{"compound": "monoclinic zirconium(IV) oxide", "space_group": "P2₁/c", "system": "Cl–Si defect pair (Cl_{O}–Si_{Zr}), defect charge -1, O site with CN = 3, C1 point symmetry", "method": "RPBE at r2SCAN's lattice", "⟨d(Si–O)⟩ over 2 O neighbors of the defect Si [Å]": 1.709}
{"compound": "HfZrO4", "space_group": "Pc", "system": "F on O's site next to Si on Hf's site, polar orthorhombic phase, Hf and Zr in alternate (001) planes, charge -1, at a 4-fold site of O, C1 symmetry", "method": "r2SCAN meta-GGA", "⟨d(Si–O)⟩ over 2 O neighbors of the defect Si [Å]": 1.758, "F-Hf bond distance at the defect site [Å]": 2.101, "net μ_spin [Bohr magnetons]": 0}